| compound | symmetry | method | formation energy [eV/atom] |
|---|---|---|---|
| Rb3 Se3 Ti1 | C2/m, #12 | r2SCAN+rVV10 | -1.4 |
| Pd4Cu7Ag | P-1 | r²SCAN | -0.1 |
| A15 iron | - | r²SCAN | 0.1 |
| Ca2 In1 Sn2 | P4/mbm, #127 | r²SCAN | -0.6 |